First-principles data

ωB97M-V//r2SCAN+rVV10 run on SrF2(111), reaction Sr* + 2 F* + 2 SiI4(g) → Sr vacancy + SrI2(g) + 2 SiFI3(g) at a top Sr atom (originally bonded to 7 F), 1.29 nm² cell (remark: r2SCAN+rVV10 missed its lab check on which materials etch) finished: overall reaction energy per atom removed = 4.84 eV
RPBE//r2SCAN+rVV10 run on bulk crystalline ZrF4 (C2/c), etch reaction ZrF4(s) + 2 NMe3(g) → ZrF4(NMe3)2(g) (remark: only r2SCAN+rVV10 has a lab check's verdict) finished: overall reaction energy per atom removed = -0.43 eV